Computed values

1. Mg5PtZn4 [P4/mmm]: HSE06 density of states N(E) averaged over approximately E_F ± 0.4 eV 0.250 states/eV per atom